{"formula": "Rb₂ZrO₃ (rubidium metazirconate)", "sg": "Cmcm, orthorhombic", "xc": "HSE06", "calculated bandgap [eV]": 5.09}
{"formula": "SnGeS₃", "sg": "Cc, monoclinic", "xc": "r2SCAN, of the electrons alone, at long wavelengths", "refractive index anisotropy (Δn)": 0.266, "refractive index": 2.459}
{"formula": "Hf₂BBi", "sg": "P6̄m2, hexagonal", "xc": "r2SCAN+rVV10", "calculated bandgap [eV]": 0.00}
{"formula": "YCuS₂", "sg": "P2₁/c, monoclinic", "xc": "DD-r2SCANH with spin-orbit coupling", "difference between the lowest direct and fundamental band gaps (E_dir − Eg) in DD-r2SCANH [eV]": 0.00}
{"formula": "Y₆PtI₁₀", "sg": "P1̄, triclinic", "xc": "HSE06", "calculated bandgap [eV]": 1.09}
{"formula": "Ba₃WO₃N₂", "sg": "Cc, monoclinic", "xc": "r2SCAN+rVV10", "mean atomic volume [A^3/atom]": 18.2}
{"formula": "Ga₂GeO₅", "sg": "C2/m, monoclinic", "case": "temperature: 300", "xc": "r2SCAN", "four-phonon contribution to the total scattering rate of heat-carrying phonons at room temperature (BTE, r2SCAN) [%]": 4, "phonon mean free path at 50% cumulative lattice thermal conductivity at room temperature (BTE, r2SCAN) [nm]": 56.7}
{"formula": "Pb2Nd2O7", "sg": "Fd-3m", "xc": "r2SCAN", "crystal density [g/cm³]": 8.38, "decomposition energy (negative if stable) [meV atom⁻¹]": -105}
{"formula": "TlLuW₂O₈", "sg": "P3̄m1, trigonal", "xc": "r2SCAN", "crystal density [g/cm³]": 6.32, "decomposition energy (negative if stable) [meV atom⁻¹]": 47, "E_coh [eV per atom]": 6.28}
{"formula": "HfZr", "sg": "P6̄m2, hexagonal", "xc": "r2SCAN", "ΔEf [eV per atom]": -0.01}
{"formula": "CsPd₅TlTe₂", "sg": "P4/mmm, tetragonal", "xc": "r2SCAN+rVV10", "magnetic moment per atom [μB/atom]": 0.00}
{"formula": "GaAlO3", "sg": "R3c", "xc": "LDA", "reflectivity at 58.4 nm (TDDFT) [%]": 26.2, "reflectivity at 30.4 nm (TDDFT) [%]": 0.96, "absorption length at 58.4 nm (TDDFT) [nm]": 6.0, "absorption length at 30.4 nm (TDDFT) [nm]": 18.8}
{"formula": "NaTaO₃ (sodium metatantalate)", "sg": "R3c, rhombohedral", "lab value": "NaTaO3 (Pnma): density = 7.127 g/cm³ (single crystal)", "xc": "r2SCAN+rVV10", "crystal density [g/cm³]": 7.14, "decomposition energy (negative if stable) [meV atom⁻¹]": -54, "E_coh [eV per atom]": 6.54}
{"formula": "Hg₄TaCl₆", "sg": "C2/m, monoclinic", "xc": "r2SCAN+rVV10", "principal plasma energy ratio ħω_p,mid/ħω_p,max": 0.96}
{"formula": "Sm3Ga5HfO14", "sg": "P3", "xc": "r2SCAN", "ΔEf [eV per atom]": -2.87}
{"formula": "MgAl2SiAs4", "sg": "I-4", "xc": "r2SCAN+rVV10", "mean atomic volume [A^3/atom]": 22.9}